{"formula": "amorphous SiO2 with 4.1 OH per nm²", "case": "band of the antisymmetric deformation of CH3 bonded to Si (4 modes per cell) at the reacting site after the step O-H* + SiMe3(OMe) → O-SiMe2(OMe)* + CH4, 1.5 nm² cell", "xc": "rev-vdW-DF2", "remark": "not checked against measurements; one small patch, and a learned potential made the glass; the product may have lower forms", "out-of-plane IR intensity per cell [km/mol]": 6.1}